Task: estimate the OFR2 result for a neutral Cu-on-Sc antisite in Mg2ScCu (P4mm) (32-atom cell, from the pure elements) (remark: doubtful: it includes the strain energy of another functional's geometry).
Answer: E$_{form}$ 1.11 eV

Q: What does PBEsol give for a (1 0 0)-oriented orthorhombic Ba$_3$Pd$_2$Ga$_2$ surface (Immm, No. 71) (8.7 Å film)?
A: The surface energy per unit area is 0.67 J/m2.

Q: What does PBEsol give for a neutral At vacancy defect (Vac$_{At}$) in monoclinic MgH$_4$O$_2$At$_2$ (C2/m, No. 12) (36-atom cell) (remark: doubtful: the moment doesn't fit the electron count, so bands are partly filled on this k-mesh)?
A: The theoretical widest band gap in the vicinity of the Fermi level is 1.993 eV and the theoretical gap between the highest occupied and lowest unoccupied levels is 0.000 eV.

Q: What does r2SCAN give for Al2SiS (I-42d)?
A: The V/N is 21.6 Å³/atom.